r²SCAN gives AgPd5Sc3 (P6_3/mcm) a CIE 1976 lightness of 70, a color coordinate a* of 2, a CIELAB b* (+ yellow, − blue) of -3 and a metric chroma C*_ab of 3. r2SCAN+U gives MnSO4 (Pmn2_1) an average electron effective mass of 0.56 m₀. r2SCAN+rVV10 shifted to the HSE06 gap predicts that C24H46Cl2P2Pt (P-1) has a refractive index at 589 nm at 43° to the c axis of 1.69, an index of refraction at 35° to the a-axis for a wavelength of 589 nm of 1.73 and a refractive index at 589 nm in a direction 35° from the b axis of 1.77. r2SCAN+U gives FeTlTeO6 (P-31c) a bulk modulus K of 147 GPa. r2SCAN+rVV10 gives PbTl2GeCl6 (C2/m) a formation energy of -1.17 eV/atom. r²SCAN gives AlCoTa (P-62m) a net magnetization of 0.27 T and a degree of spin polarisation at the Fermi energy of 68 %. HSE gives GaMnCuS3 (Cm) a theoretical lowest direct bandgap of 2.07 eV. r2SCAN+rVV10 predicts that AcY2LaSe4 (P2/m) has a bare Drude plasma energy of 5.19 eV, a smallest eigenvalue of the unscreened plasma frequency tensor of 5.09 eV, a lowest bulk plasmon energy of 2.65 eV, an optical transparency window width ΔE above the plasmon of 0.00 eV, a plasmonic quality factor −ε_1/ε_2 at 633 nm of 1.4 and a solar absorptance at zero transmittance of 35 %. r2SCAN+rVV10 predicts that Ba2BiBr (R-3m) has a n(Br 4p) per atom summed over filled states of 5.8 and a barycentre of the filled part of the Br 4p band referenced to the valence band edge E_v of -4.48 eV. r2SCAN+rVV10 predicts that Cs3As (P6_3cm) has an effective hole mass parallel to the ab plane of 3.7 m₀ and a m*_h,∥c of 3.2 m₀. r2SCAN+U predicts that Mn3SrTl4F12 (Im-3m) has a size of the spin moment per manganese atom with spin-orbit interaction included of 4.17 Bohr magnetons. r²SCAN gives PdRhY2 (Pmc2_1) an ε″ (interband, 3 eV) of 13 and an ε″ (interband, 5 eV) of 6.3. r2SCAN+rVV10 gives PbCaSrCl6 (P4_2nm) a modulus of the calcium nuclear quadrupole coupling e²Qq/h of 0.818 MHz, a highest zero-field quadrupole resonance frequency of the Ca nuclei of 0.164 MHz, an EFG tensor eigenvalue V_zz for Pb of 5.41 ×10²¹ V/m² and an asymmetry parameter of the electric field gradient at Pb of 0.62. r²SCAN gives CuFeZrSc (F-43m) a nearest-neighbour bond length d(Sc–Cu) of 2.78 angstrom, a nearest-neighbour bond length d(Sc–Fe) of 2.78 angstrom and a nearest-neighbour bond length d(Zr–Fe) of 2.78 angstrom. r2SCAN+U predicts that CdCoSnO4 (Imma) has an average electron effective mass of 0.26 m₀. r2SCAN+rVV10 gives C8H7NO2 (P21) an electron DOS effective mass of 12 m₀, a 300 K effective density of conduction-band states N_C of 1e+21 per cm³, an energy distance from the lowest conduction band to the next of 0.00 eV, a hole effective mass of 5.0 m₀, a m_h* (DOS) of 4.6 m₀ and an effective density of states for holes at T = 300 K of 2.5e+20 per cm³.